a-InGaZnO4 at a low density of 5.24 g/cm³, Zn atom (bonded to 4 O; 3.36 Å from the defect) at an O vacancy holding one H (charge -1; as H on metal; the missing O was bonded to 1 In, 1 Ga and 1 Zn; nearest metals Zn at 1.5 Å, Ga at 1.9 Å, In at 2.2 Å, Zn at 2.7 Å and In at 3.1 Å)
functional: HSE06 on r2SCAN geometries
remark: such values missed their lab check; a learned potential made the glass; metals trap two of the electrons, and in HSE06 such forms are almost never as stable as charge +1; the sign means little, as η is near 1
⁶⁷Zn quadrupole coupling constant (C_Q): 17.7 MHz